We ran HSE06 hybrid DFT on Ti2MoGe2 (P4/mbm) and found that its average volume per atom is 15.4 Å^3/atom.